Simulation summary

r2SCAN+D3(BJ) run on In2SnSi3O11 in P1 finished: lowest optical phonon frequency at Γ (imaginary shown as negative) = 82.99 cm-1
PBEsol run on BeAg2SnS4 in I-4 finished: lowest optical phonon frequency at Γ (imaginary shown as negative) = 35.51 cm-1